Computed values

| Crystal | System | Theory | Remark | Relative energy of the broken-symmetry doublet (quartet = 0) [kJ mol⁻¹] |
|---|---|---|---|---|
| gaseous CrCl3 | - | ωB97M-V//PBE0-D3(BJ) | - | 89.3 |
| gaseous NbI2 | - | ωB97M(2)//PBE0-D3(BJ) | - | 58.0 |
| gaseous RuCl | - | ωB97M(2)//PBE0-D3(BJ) | spin-orbit coupling is treated only roughly | 64.7 |
| gaseous Mo(iPr-amd)3 | iPr-amd: N,N'-diisopropylacetamidinato | PBE0-D3(BJ) | - | 85.7 |